{"formula": "amorphous InGa3Zn2O8 with an amorphous HfO2 overlayer", "case": "O atom (bonded to 1 Al at 1.94 Å, 1 Ga at 2.10 Å and 2 Hf at 2.27 to 2.28 Å; bonded to the added Al; 0.9 Å into the amorphous InGa3Zn2O8 from the interface) at Al on Ga's site with added H (charge +1; 1.4 Å into the amorphous InGa3Zn2O8 from the interface) in a stack", "xc": "HSE06 ΔSCF", "remark": "atoms' shifts narrowly missed their lab check; one small model of the interface", "O 1s binding energy shift with respect to the same atom without the defect [eV]": 0.26}
{"formula": "amorphous phase of In-Ga-Zn-O with 4:1:1 cation stoichiometry", "case": "O atom (neighbours In at 2.02 Å (which has 5 O), In at 2.03 Å (6 O), Zn at 2.09 Å (5 O); 3.99 Å from the defect) at an O vacancy (charge +2; the missing O was bonded to 4 In; nearest metals In at 2.0 Å, In at 2.6 Å, In at 2.6 Å, In at 2.7 Å and In at 3.6 Å)", "xc": "r2SCAN ΔSCF", "remark": "not checked against measurements; a learned potential made the glass; includes a lasting rearrangement of the glass; without the cell's charged background, about 0.2 eV higher per unit of positive charge", "ΔE_B(O 1s) with respect to the pristine-film O average [eV]": -0.74}
{"formula": "amorphous In-Zn oxide (In:Zn = 5:1)", "case": "O atom (neighbours In at 2.17 Å (which has 6 O), In at 2.17 Å (6 O), In at 2.24 Å (6 O), In at 2.30 Å (5 O); 2.86 Å from the defect) at an O vacancy with one H 2.1 Å away (charge -1; as H on metal; the missing O was bonded to 3 In; the metals nearest to the vacant site are In at 1.7 Å, In at 1.8 Å, In at 2.2 Å, In at 3.6 Å and In at 3.9 Å)", "xc": "HSE06 ΔSCF on r2SCAN geometries", "remark": "not checked against measurements; a learned potential made the glass; the structure isn't a minimum in HSE06; metals trap two of the electrons, and in HSE06 such forms are almost never as stable as charge +1; without the cell's charged background, about 0.2 eV higher per unit of positive charge", "ΔE_B(O 1s) with respect to the pristine-film O average [eV]": -0.18}
{"formula": "Ru(0001), with a quarter layer of O in hcp hollows (2×2)", "case": "O atom (bonded to P, and to Ru of the surface) of intact adsorbed BuPO3H2, coverage 0.57 per nm²", "xc": "r2SCAN ΔSCF on r2SCAN+rVV10 geometries", "remark": "not checked against measurements", "core-level O 1s binding-energy shift (relative to O bonded to P in gaseous BuPO3H2, after adding the adsorbate-free surface's work function) [eV]": -0.41, "initial-state part of the O 1s shift (relative to O bonded to P in gaseous BuPO3H2, after adding the adsorbate-free surface's work function) [eV]": 2.16, "final-state (screening) part of the O 1s shift (relative to O bonded to P in gaseous BuPO3H2, after adding the adsorbate-free surface's work function) [eV]": -2.57}
{"formula": "a-GaZnO (Ga:Zn = 2:1)", "case": "O atom (of a hydroxyl; neighbours Zn at 2.03 Å (which has 4 O), Ga at 2.04 Å (5 O), Zn at 2.15 Å (4 O); H at 0.970 Å; 0.97 Å from the defect) at interstitial H (charge -1; as a hydroxyl; nearest metals Ga at 2.4 Å, Zn at 2.4 Å, Zn at 2.5 Å, Ga at 3.0 Å and Ga at 3.4 Å)", "xc": "r2SCAN ΔSCF", "remark": "a learned potential made the glass; metals trap two of the electrons; includes a lasting rearrangement of the glass; without the cell's charged background, about 0.2 eV higher per unit of positive charge", "ΔE_B(O 1s) with respect to the pristine-film O average [eV]": 1.86}
{"formula": "Al2O3 layer on the 4H-SiC(0001) surface", "case": "O atom (bonded to 3 Al at 1.90 to 1.93 Å; 2.5 Å from the defect's centre; 2.1 Å into the amorphous Al2O3 from the interface at the C face (000-1) of 4H-SiC) at an O vacancy (charge 0; 2.1 Å into the amorphous Al2O3 from the interface at the C face (000-1) of 4H-SiC) in a stack", "xc": "HSE06 ΔSCF", "remark": "atoms' shifts narrowly missed their lab check; one small model of the interface", "O 1s core-level shift with respect to the mean binding energy in the interior of a-Al2O3 without the defect [eV]": -0.73}
{"formula": "a-GaZnO (Ga:Zn = 1:2)", "case": "O atom (neighbours Ga at 1.85 Å (which has 4 O), Zn at 1.90 Å (4 O), Zn at 1.97 Å (4 O); 3.88 Å from the defect) at interstitial H (charge -1; as H on metal; nearest metals Ga at 1.6 Å, Ga at 2.4 Å, Zn at 3.0 Å, Zn at 3.2 Å and Zn at 3.3 Å)", "xc": "HSE06 ΔSCF on r2SCAN geometries", "remark": "not checked against measurements; a learned potential made the glass; usually not the lowest form at this charge; includes a lasting rearrangement of the glass; without the cell's charged background, about 0.2 eV higher per unit of positive charge", "ΔE_B(O 1s) with respect to the pristine-film O average [eV]": -0.40}
{"formula": "hexagonal lanthanum sesquioxide", "case": "complex of an oxygen interstitial and a zirconium-on-lanthanum substitution (O_i–Zr_La), charge -1, atom: O with 1 Zr at 1.94 Å, 1 O at 2.42 Å and 3 La at 2.53 Å, part of the defect", "xc": "PBEsol ΔSCF on r2SCAN geometries", "remark": "such values missed their lab check", "O 1s XPS chemical shift vs. the mean of all oxygen sites in the defect-free crystal [eV]": -0.39}
{"formula": "a-InZnO (In:Zn = 1:2)", "case": "O atom (neighbours Zn at 1.97 Å (which has 4 O), Zn at 2.01 Å (4 O), In at 2.15 Å (6 O), Zn at 2.20 Å (4 O); 3.18 Å from the defect) at an O vacancy (charge 0; the missing O was bonded to 2 In and 2 Zn; nearest metals In at 1.7 Å, Zn at 2.1 Å, Zn at 2.4 Å, In at 2.6 Å and Zn at 3.2 Å)", "xc": "LAK ΔSCF on r2SCAN geometries", "remark": "not checked against measurements; a learned potential made the glass; it may ionize in a larger cell", "ΔE_B(O 1s) with respect to the pristine-film O average [eV]": -0.06}
{"formula": "HfO2/SiO2 on Si0.75Ge0.25(001) strained to Si", "case": "O atom (bonded to 2 Si at 1.65 to 1.67 Å with an angle of 138°; 2.4 Å from the defect's centre; 0.1 Å into the Si0.75Ge0.25 from the Si0.75Ge0.25/SiO2 interface at the channel's upper face) at a Si dangling bond (backed by one Ge, one O and one Si) with added Br (charge 0; 0.2 Å into the Si0.75Ge0.25 from the Si0.75Ge0.25/SiO2 interface at the channel's upper face) in a stack", "xc": "PBEsol ΔSCF on HSE06 geometries", "remark": "atoms' shifts narrowly missed their lab check; one small model of the interface; the alloy is an ordered stand-in", "O 1s binding energy shift with respect to the same atom without the defect [eV]": 0.14, "initial-state part of the defect-induced O 1s BE shift (same atom, with vs. without the defect) [eV]": 0.21, "final-state component of the O 1s CLS vs. the same atom in the defect-free cell [eV]": -0.07}
{"formula": "zircon-type hafnium(IV) silicate", "case": "complex of a silicon-on-hafnium antisite and a phosphorus-on-silicon substitution (SiHf–PSi), charge +1, atom: O with 1 P at 1.51 Å and 1 Hf at 2.10 Å, 1.5 Å from the defect", "xc": "PBEsol ΔSCF on r2SCAN geometries", "remark": "such values missed their lab check", "O 1s core-level shift relative to the perfect crystal [eV]": 0.61}
{"formula": "amorphous SiO2 with an amorphous Al2O3 overlayer", "case": "O atom (bonded to 1 H at 1.05 Å and 2 Al at 1.77 to 1.81 Å; bonded to the added H; 0.6 Å into the amorphous Al2O3 from the interface) at an O vacancy with added H (charge +3; 0.6 Å into the amorphous Al2O3 from the interface) in a stack", "xc": "r2SCAN ΔSCF on HSE06 geometries", "remark": "atoms' shifts narrowly missed their lab check; one small model of the interface; includes a wider rearrangement of the stack; atoms move off their sites; the passivant doesn't stay bonded at the defect", "O 1s core-level shift with respect to the mean binding energy in the interior of a-Al2O3 without the defect [eV]": 3.52}
{"formula": "amorphous phase of In-Ga-Zn-O with 1:2:1 cation stoichiometry", "case": "O atom (neighbours Ga at 1.80 Å (which has 4 O), Ga at 1.89 Å (5 O), Ga at 1.97 Å (5 O)), quenched sample no. 8, free of defects", "xc": "r2SCAN ΔSCF", "remark": "not checked against measurements; a learned potential made the glass", "ΔE_B(O 1s) with respect to the pristine-film O average [eV]": 0.21}
{"formula": "InGaZnO4 quenched into the amorphous state at 3 K ps⁻¹", "case": "O atom (neighbours Zn at 1.90 Å (which has 5 O), Zn at 2.00 Å (4 O), In at 2.13 Å (5 O); 2.42 Å from the defect) at an O vacancy with one H 2.4 Å away (charge -1; as H on metal; the missing O was bonded to 2 Ga and 1 Zn; the metals nearest to the vacant site are Zn at 1.4 Å, Ga at 1.4 Å, Ga at 2.0 Å, Zn at 3.4 Å and Zn at 3.7 Å)", "xc": "LAK ΔSCF on r2SCAN geometries", "remark": "not checked against measurements; a learned potential made the glass; it may ionize in a larger cell; metals trap two of the electrons, and in HSE06 such forms are almost never as stable as charge +1; without the cell's charged background, about 0.2 eV higher per unit of positive charge", "ΔE_B(O 1s) with respect to the pristine-film O average [eV]": -1.19}
{"formula": "bare diamond(100), with symmetric dimers (2×1)", "case": "O atom (bonded to Mo) of intact adsorbed MoO2Cl2, θ = 0.99 nm⁻²", "xc": "r2SCAN ΔSCF on r2SCAN+rVV10 geometries", "remark": "not checked against measurements; partly dissociated, with a bond stretched by over 18%; less sure, as electrons probably drifted into a level that the hole pulls down", "O 1s core-level shift (CLS) from the line of O bound to Mo in gas-phase MoO2Cl2 [eV]": -1.92, "final-state relaxation contribution to the O 1s chemical shift from oxygen bonded to molybdenum in the free MoO2Cl2 molecule [eV]": -2.15}
{"formula": "amorphous phase of In-Ga-Zn-O with 2:3:1 cation stoichiometry", "case": "O atom (neighbours Ga at 1.87 Å (which has 4 O), Zn at 2.06 Å (5 O), In at 2.15 Å (4 O), Zn at 2.34 Å (3 O); 2.36 Å from the defect) at an O vacancy with one H 2.9 Å away (charge -1; as H on metal; the missing O was bonded to 2 In and 2 Ga; the metals nearest to the vacant site are Zn at 0.9 Å, In at 2.2 Å, In at 2.4 Å, Ga at 2.6 Å and Zn at 3.4 Å)", "xc": "HSE06 ΔSCF on r2SCAN geometries", "remark": "not checked against measurements; a learned potential made the glass; metals trap two of the electrons, and in HSE06 such forms are almost never as stable as charge +1; without the cell's charged background, about 0.2 eV higher per unit of positive charge", "ΔE_B(O 1s) with respect to the pristine-film O average [eV]": 0.07}
{"formula": "amorphous ZrO2 on amorphous Al2O3", "case": "O atom (bonded to 3 Zr at 2.01 to 2.19 Å; 2.5 Å from the defect's centre; 0.7 Å into the amorphous ZrO2 from the interface) at an O vacancy (charge 0; 1.9 Å into the amorphous ZrO2 from the interface) in a stack", "xc": "r2SCAN ΔSCF on HSE06 geometries", "remark": "atoms' shifts narrowly missed their lab check; one small model of the interface", "O 1s binding energy shift with respect to the same atom without the defect [eV]": 0.02}
{"formula": "m-HfO2(010) with TiN(001) top and bottom electrodes and 7.5 additional O atoms per nm²", "case": "O atom (bonded to 3 Hf at 2.06 to 2.17 Å; 2.7 Å from the defect's centre; 4.7 Å into the monoclinic HfO2(010) from the electrode's outer plane) at Ti on Hf's site (2.9 Å into the monoclinic HfO2(010) from the electrode's outer plane) in a stack", "xc": "r2SCAN ΔSCF", "remark": "atoms' shifts narrowly missed their lab check; one small model of the interface", "O 1s binding energy shift with respect to the same atom without the defect [eV]": -0.26}
{"formula": "HfO2/SiO2 on Si(001)", "case": "O atom (bonded to 1 Si at 1.69 Å and 2 Hf at 1.99 to 2.32 Å; 2.0 Å from the defect's centre; 0.3 Å into the amorphous SiO2 from the SiO2/HfO2 interface nearest the channel's upper face) at an O vacancy (charge 0; 0.5 Å into the amorphous SiO2 from the SiO2/HfO2 interface nearest the channel's upper face) in a stack", "xc": "PBEsol ΔSCF on HSE06 geometries", "remark": "atoms' shifts narrowly missed their lab check; one small model of the interface; a final state kept from drawing electrons into an empty level; without the defect, a final state kept from drawing electrons into an empty level", "O 1s binding energy shift with respect to the same atom without the defect [eV]": 0.47, "initial-state part of the defect-induced O 1s BE shift (same atom, with vs. without the defect) [eV]": 0.58, "final-state component of the O 1s CLS vs. the same atom in the defect-free cell [eV]": -0.11}
{"formula": "amorphous InGaZn4O7 with an amorphous HfO2 overlayer", "case": "O atom (bonded to 1 Al at 1.82 Å, 1 Ga at 1.89 Å and 1 In at 2.08 Å; bonded to the added Al; 3.3 Å into the amorphous InGaZn4O7 from the interface) at Al on Zn's site with added H (charge +2; 3.6 Å into the amorphous InGaZn4O7 from the interface) in a stack", "xc": "HSE06 ΔSCF", "remark": "atoms' shifts narrowly missed their lab check; one small model of the interface", "O 1s core-level shift with respect to the mean binding energy in the interior of a-InGaZn4O7 without the defect [eV]": 1.31}
{"formula": "a-Ga2O3", "case": "O atom (neighbours Ga at 1.80 Å (which has 4 O), Ga at 1.84 Å (4 O), Ga at 2.10 Å (5 O); 2.5 Å from the defect) at an O vacancy (charge 0; the missing O was bonded to 4 Ga; nearest metals Ga at 1.2 Å, Ga at 1.7 Å, Ga at 2.2 Å, Ga at 2.5 Å and Ga at 3.5 Å)", "xc": "HSE06 ΔSCF on r2SCAN geometries", "remark": "not checked against measurements; a learned potential made the glass", "ΔE_B(O 1s) with respect to the pristine-film O average [eV]": -0.10}
{"formula": "SiO2 on Si(001)", "case": "O atom (bonded to 2 Si at 1.60 to 1.62 Å with an angle of 163°; 2.7 Å from the defect's centre; 3.8 Å into the amorphous SiO2 from the interface) at a Si dangling bond (backed by three O) with added CH3 (charge 0; 2.8 Å into the amorphous SiO2 from the interface) in a stack", "xc": "HSE06 ΔSCF", "remark": "atoms' shifts narrowly missed their lab check; one small model of the interface", "O 1s core-level shift with respect to the mean binding energy in the interior of a-SiO2 without the defect [eV]": -0.36}
{"formula": "amorphous phase of In-Ga-Zn-O with 5:1:3 cation stoichiometry", "case": "O atom (neighbours Zn at 1.92 Å (which has 3 O), In at 2.08 Å (5 O), In at 2.15 Å (5 O), In at 2.57 Å (5 O); 2.55 Å from the defect) at an O vacancy holding one H (charge -1; as H on metal; the missing O was bonded to 4 In; nearest metals In at 1.7 Å, In at 1.8 Å, In at 2.2 Å, In at 2.4 Å and Zn at 3.2 Å)", "xc": "HSE06 ΔSCF on r2SCAN geometries", "remark": "not checked against measurements; a learned potential made the glass; it may ionize in a larger cell; metals trap two of the electrons, and in HSE06 such forms are almost never as stable as charge +1; without the cell's charged background, about 0.2 eV higher per unit of positive charge", "ΔE_B(O 1s) with respect to the pristine-film O average [eV]": -0.70}
{"formula": "W(001)/orthorhombic Hf0.5Zr0.5O2/W(001) stack with 6.0 extra O atoms per nm²", "case": "O atom (bonded to 2 W at 1.99 to 2.11 Å and 1 Hf at 2.04 Å; 2.9 Å from the defect's centre; 1.3 Å outside the electrode's outer plane that the polarization points away from) at N on O's site (1.3 Å outside the electrode's outer plane that the polarization points away from) in a stack", "xc": "PBEsol ΔSCF on r2SCAN geometries", "remark": "atoms' shifts narrowly missed their lab check; one small model of the interface; the stack has a lower, rebuilt form; the shift's zero is unsure by a few tenths of an eV", "oxygen 1s binding-energy shift relative to the mean line of defect-free orthorhombic Hf0.5Zr0.5O2 atoms 3 to 5.5 Å from the metal [eV]": -0.49, "initial-state part of the O 1s shift (relative to the mean line 3 to 5.5 Å from the metal in the orthorhombic Hf0.5Zr0.5O2 without the defect) [eV]": 0.11, "final-state (screening) part of the O 1s shift (relative to the mean line 3 to 5.5 Å from the metal in the orthorhombic Hf0.5Zr0.5O2 without the defect) [eV]": -0.60}
{"formula": "(OH + H)/Ge(100)-(2×1) (one pair per dimer, all OH on one side of the row)", "case": "O atom (in HO4Ru; bonded to H and Ru; accepting an H bond from O) of reacted RuO4 (turned into HO4Ru (with H from the slab, on Ge)), θ = 0.78 nm⁻²", "xc": "PBEsol ΔSCF on r2SCAN+rVV10 geometries", "remark": "not checked against measurements; other products may be lower", "O 1s core-level shift (CLS) from the line of O bound to Ru in gas-phase RuO4 [eV]": -3.43}
{"formula": "amorphous In-Ga-Zn oxide (In:Ga:Zn = 3:1:1)", "case": "O atom (neighbours Zn at 1.96 Å (which has 4 O), Zn at 2.05 Å (4 O), In at 2.15 Å (6 O), In at 2.21 Å (6 O)), defect-free, quenched sample 5", "xc": "LAK ΔSCF on r2SCAN geometries", "remark": "not checked against measurements; a learned potential made the glass", "ΔE_B(O 1s) with respect to the pristine-film O average [eV]": -0.48}
{"formula": "amorphous phase of In-Ga-Zn-O with 3:2:1 cation stoichiometry", "case": "O atom (of those within 4 Å) whose 1s level changes most at an O vacancy holding two H (charge 0)", "xc": "r2SCAN ΔSCF", "remark": "not checked against measurements; a learned potential made the glass; some sites include a lasting rearrangement of the glass", "O 1s ⟨ΔE_b⟩ over 8 sites (zero at the mean O binding energy of the film without defects) [eV]": -0.09, "O 1s BE shift vs. the defect-free film's O mean (lowest of 8 sites) [eV]": -0.87, "O 1s core-level binding energy shift relative to the O average in the defect-free film (maximum over 8 sites) [eV]": 1.00, "1σ spread of the O 1s core-level binding-energy shift over 8 sites [eV]": 0.60}
{"formula": "adsorbate-free Cu (111) facet", "case": "O atom (bonded to C and Al) of intact adsorbed Al(OMe)3, θ = 1.14 nm⁻²", "xc": "r2SCAN ΔSCF on r2SCAN+rVV10 geometries", "remark": "not checked against measurements", "core-level O 1s binding-energy shift (relative to O bonded to C and Al in gaseous Al(OMe)3, after adding the adsorbate-free surface's work function) [eV]": -1.91, "initial-state part of the O 1s shift (relative to O bonded to C and Al in gaseous Al(OMe)3, after adding the adsorbate-free surface's work function) [eV]": 0.21, "final-state (screening) part of the O 1s shift (relative to O bonded to C and Al in gaseous Al(OMe)3, after adding the adsorbate-free surface's work function) [eV]": -2.12}
{"formula": "W(110)-electrode/monoclinic HfO2(010)/W(110)-electrode structure", "case": "O atom (bonded to 4 Hf at 2.12 to 2.29 Å; 4.0 Å from the defect's centre; 4.1 Å into the monoclinic HfO2(010) from the electrode's outer plane) at N on O's site (1.5 Å outside the electrode's outer plane) in a stack", "xc": "LAK ΔSCF on r2SCAN geometries", "remark": "atoms' shifts narrowly missed their lab check; one small model of the interface; atoms move off their sites; the shift's zero is unsure by a few tenths of an eV", "oxygen 1s core-electron binding energy relative to its average between 3 and 5.5 Å from the metal in defect-free monoclinic HfO2(010) [eV]": 0.48}
{"formula": "a-InZnO (In:Zn = 1:3)", "case": "O atom (of a hydroxyl; neighbours Zn at 1.94 Å (which has 4 O), In at 2.07 Å (6 O); H at 1.001 Å; 1.0 Å from the defect) at interstitial H (charge +1; as a hydroxyl; nearest metals Zn at 2.4 Å, Zn at 2.5 Å, In at 2.6 Å, In at 2.9 Å and Zn at 2.9 Å)", "xc": "r2SCAN ΔSCF", "remark": "a learned potential made the glass; includes a lasting rearrangement of the glass; without the cell's charged background, about 0.2 eV higher per unit of positive charge", "ΔE_B(O 1s) with respect to the pristine-film O average [eV]": 0.82}
{"formula": "a-HfO2 with F coverage of 6.7 nm⁻²", "case": "O atom (bonded to H and C; donating an H bond to F) of intact adsorbed HCOOH, θ = 0.84 nm⁻²", "xc": "HSE06 ΔSCF on r2SCAN+rVV10 geometries", "remark": "not checked against measurements; one small patch, and a learned potential made the glass; the surface is metastable, as it has a lower form; at best metastable, as a reacted form is lower; a bond of the surface opens; less sure, as electrons probably drifted into a level that the hole pulls down", "change in oxygen 1s binding energy from that of oxygen bonded to hydrogen and carbon in HCOOH vapor [eV]": -0.76}
{"formula": "amorphous InGa3Zn2O8 with an amorphous Al2O3 overlayer", "case": "O atom (bonded to 1 Al at 1.76 Å, 1 Zn at 2.00 Å and 1 In at 2.11 Å; 2.4 Å from the defect's centre; 1.8 Å into the amorphous InGa3Zn2O8 from the interface) at N on O's site with added H (charge +4; spin moment 2 μB; 0.4 Å into the amorphous InGa3Zn2O8 from the interface) in a stack", "xc": "r2SCAN ΔSCF on HSE06 geometries", "remark": "atoms' shifts narrowly missed their lab check; one small model of the interface; the mean of any spin-split line; includes a wider rearrangement of the stack; an unsure alignment", "O 1s binding energy shift with respect to the same atom without the defect [eV]": 0.70}